Crystal	Space group	System	Theory	Remark	Result
GeAsSe	Pnna, No. 52	Na<sub>i</sub>	hybrid DFT (HSE06)	-	d<sub>min</sub>(Na–Se), q = +1 2.74 Å
cristobalite-like germanium diselenide	I-42d, No. 122	Na<sub>Ge</sub>	DD-RSH-CAM	this charge state isn't settled	d<sub>min</sub>(Na–Se), q = +3 2.89 Å; sodium displacement from the lattice site in the +3 charge state 1.77 Å; d<sub>min</sub>(Na–Se), q = +1 2.70 Å; sodium displacement from the lattice site in the +1 charge state 1.91 Å; d<sub>min</sub>(Na–Se), q = 0 2.70 Å; sodium displacement from the lattice site in the 0 charge state 1.94 Å